Simulation summary

Ba2PdAuIn4 (Amm2) by r²SCAN => calculated VBM–CBM gap 0.00 eV